{"formula": "Mg3Zr4", "case": "slab model of the (101) surface, about 9 Å thick ({771} on the underlying cubic axes), with In for the outermost Mg", "xc": "HSE06", "calculated energy band gap [eV]": 0.00}
{"formula": "HfTiPt2Se8", "sg": "C2", "case": "sheet, 2 layers", "xc": "HISS", "remark": "doubtful: the k-points may have missed a band edge, or a crossing of bands", "calculated energy band gap [eV]": 1.51}
{"formula": "Ge9C", "sg": "R3m, No. 160", "xc": "r2SCAN", "calculated energy band gap [eV]": 0.00}
{"formula": "(010) Sc2HfNiCu2Al3 surface", "sg": "Amm2, No. 38", "case": "6.0 Å film", "xc": "HISS", "calculated energy band gap [eV]": 0.00}
{"formula": "Cd3HgO4", "sg": "Pmn21", "case": "(110) surface, 9.6 Å film", "xc": "HSE06", "calculated energy band gap [eV]": 1.53}
{"formula": "PdSnSe4", "sg": "C2/m", "xc": "HSE06+D3", "calculated energy band gap [eV]": 0.43}
{"formula": "(100) RbMgBi surface", "sg": "P4/nmm, No. 129", "case": "4.9 Å film", "xc": "revTPSS", "calculated energy band gap [eV]": 0.93}
{"formula": "Tl5In3Zr2Te8", "sg": "P1, No. 1", "xc": "HSE06", "calculated energy band gap [eV]": 0.62}
{"formula": "Cd2HgSeTe2", "sg": "Cm", "case": "(010) surface, 9.0 Å film", "xc": "N12-SX", "calculated energy band gap [eV]": 1.80}
{"formula": "Sc4GeTe4", "sg": "C2/m, No. 12", "xc": "HSE06", "calculated energy band gap [eV]": 0.00}
{"formula": "AgF2H", "sg": "R-3m, No. 166", "xc": "HSE06@PBE", "calculated energy band gap [eV]": 3.58}
{"formula": "RbBiF6", "sg": "R-3", "case": "(11-20) surface, 11.7 Å film", "xc": "HISS", "calculated energy band gap [eV]": 6.30}
{"formula": "(10-10) Sr2CdO3 surface", "sg": "P-3m1, No. 164", "case": "12.3 Å film", "xc": "HSE06", "calculated energy band gap [eV]": 2.63}
{"formula": "plutonium(III) iodide", "sg": "Cmcm, No. 63", "case": "atomically thin sheet, 1 layer", "xc": "HSE06+D3(BJ)", "remark": "doubtful", "calculated energy band gap [eV]": 2.11}
{"formula": "PbMn2Br6", "sg": "C2/m", "xc": "HSE06+D3(BJ)", "calculated energy band gap [eV]": 3.68}
{"formula": "(11-20) CrWN2 surface", "sg": "R3m, No. 160", "case": "7.1 Å film", "xc": "HISS", "remark": "not the ground state", "calculated energy band gap [eV]": 0.00}